## Sn6S3SeTe2 in P-1, neutral Se-on-S antisite (site 2 of 2), 24-atom cell
DFT-HSE06 results
remark: doubtful: the step to a band edge, which was taken from another method's bands, may not hold here
calculated HOMO-LUMO gap: 0.000 eV

## AlGaN3Sc in I4mm, No. 107, S on the N site (next to 1 Al, 1 Ga and 4 Sc), 6.67% S doping, -2% biaxial strain in the (001) plane
revPBE results
calculated HOMO-LUMO gap: 0.000 eV

## GeS4Sb2 in R3m, No. 160, I on the S site (site 3 of 4), site fraction 1/16
DFT (LDA) results
calculated HOMO-LUMO gap: 0.000 eV

## ordered Si0.5Ge0.4Sn0.1 in Imm2, No. 44
revTPSS results
calculated HOMO-LUMO gap: 0.025 eV